- MnAuAg (I4mm), (100) surface, 8.3 Å film: SevenNet-l3i5 (machine-learned potential) surface energy 1.1 J/m2
- SrUSe2O8 (P-1), F replacing O (F_{O}) (site 5 of 8), 1 out of 16: r2SCAN theoretical gap between filled and empty levels 1.138 eV
- Sb2AsS2 (C2/m): rev-vdW-DF2 density of states within about 0.4 eV of the Fermi level 0.049 states/eV per atom
- lithium manganese phosphate (Cmcm): PBEsol (remark: not the ground state) largest spin moment on one atom 4.286 μB; vs measured: LiMnPO4 (olivine, Pnma): ordered moment = 5.2 μB (for Mn, neutron diffraction)